Simulation summary

With PBEsol, we obtain for W4Pt in R-3m a DOS within ~0.2 eV of E_F of 0.950 states/eV per atom, an isotropic shear modulus μ (Hill approximation) of 104.5 GPa, an aggregate Young's modulus Y (VRH) of 281.5 GPa, a stiffness matrix element C11 of 481.1 GPa, a stiffness matrix element C12 of 272.6 GPa and a stiffness matrix element C13 of 170.0 GPa. With r2SCAN+rVV10, we obtain for Sr₂CuAl in R3m (constrained to the Sr₂PtAl lattice) a DOS within ~0.2 eV of E_F of 0.928 states/eV per atom and a mean Fermi speed of 3.325 10⁵ m/s. With OFR2, we obtain for SrAg₂Ga in R-3m (-0.8% strain applied along the [1-100] axis) a DOS within ~0.2 eV of E_F of 0.488 states/eV per atom and a mean Fermi speed of 6.874 10⁵ m/s. With AM05, we obtain for Ga₃BSb₄ in R3m a DOS within ~0.2 eV of E_F of 0.038 states/eV per atom. Calculations on ScNi₂B₂ in C2/c (constrained to the YNi₂B₂ lattice) with PBEsol yield a DOS within ~0.2 eV of E_F of 0.502 states/eV per atom. With BEEF-vdW, we obtain for Ba₂Ir in P6₃mc a DOS within ~0.2 eV of E_F of 0.712 states/eV per atom. With rSCAN, we obtain for TaAg₂Al₃ in P4mm a DOS within ~0.2 eV of E_F of 0.415 states/eV per atom. With HSE06, we obtain for LaZnSi in P-6m2 a DOS within ~0.2 eV of E_F of 0.510 states/eV per atom and a mean Fermi speed of 4.572 10⁵ m/s. With r2SCAN, we obtain for TiPd₅P in P4/mmm a DOS within ~0.2 eV of E_F of 0.549 states/eV per atom. With HSE06, we obtain for W₂GaC in R3m (constrained to the V₂GaC lattice) a DOS within ~0.2 eV of E_F of 0.386 states/eV per atom and a mean Fermi speed of 5.268 10⁵ m/s. Calculations on ScNb₂Mn₃ in P4/mmm (under an applied pressure of 8 GPa) with r2SCAN (remark: doubtful: the cells may be in different spin or electronic states, so their differences needn't come from the stated change) yield a DOS within ~0.2 eV of E_F of 0.752 states/eV per atom, a spin polarisation near the Fermi level of -68.42 % and a largest atomic spin magnetic moment of 0.906 Bohr magnetons. With LDA, we obtain for FeCu₄In in F-43m (remark: not the ground state) a DOS within ~0.2 eV of E_F of 1.133 states/eV per atom, a spin polarisation near the Fermi level of -63.22 % and a largest atomic spin magnetic moment of 2.546 Bohr magnetons. Calculations on SnCSi in P-3m1 with HSE06 yield a DOS within ~0.2 eV of E_F of 0.024 states/eV per atom, an isotropic shear modulus μ (Hill approximation) of 79.86 GPa, an aggregate Young's modulus Y (VRH) of 194.8 GPa, a stiffness matrix element C11 of 237.8 GPa, a stiffness matrix element C12 of 61.68 GPa and a stiffness matrix element C13 of 43.39 GPa. Calculations on LaAgGa₂ in R-3m with r2SCAN yield a DOS within ~0.2 eV of E_F of 0.413 states/eV per atom and a mean Fermi speed of 6.047 10⁵ m/s. With r2SCAN, we obtain for TaNb₂TiN₄ in P3m1 a DOS within ~0.2 eV of E_F of 0.328 states/eV per atom. With PBEsol, we obtain for SrHgIn₂Ge in I4mm (biaxially strained by -2.4% in the (110) plane, cell otherwise fixed) a DOS within ~0.2 eV of E_F of 0.301 states/eV per atom, a total energy per atom referenced to zero strain of 10.23 meV atom⁻¹ and a mean in-plane stress σ_∥ (positive = tensile) of -2.844 GPa.